Crystal; Space group; System; Theory; min. optical phonon freq. at Γ (imag. as negative) [1/cm]
nickel molybdenum phosphide NiMoP₂; P6₃/mmc, No. 194; ε_[0001] = +1.2%, uniaxial; MACE-MPA-0 (machine-learned potential); 90.55
ScSn₂ intermetallic; Fd-3m, No. 227; -; DFT (PBEsol); -66.08